Calculated properties

According to HSE06 on r2SCAN geometries, a Ga atom (bonded to 4 O; 3.79 Å from the defect) at an O vacancy (charge +2; the missing O was bonded to 2 Ga and 1 Zn; nearest metals Ga at 2.0 Å, Ga at 2.4 Å, Zn at 2.9 Å, Ga at 3.0 Å and Zn at 3.7 Å) in gallium zinc oxide (amorphous, 2 Ga per 1 Zn) (remark: such values missed their lab check; a learned potential made the glass; includes a lasting rearrangement of the glass) has a quadrupole coupling C_Q of ⁷¹Ga of -18.8 MHz.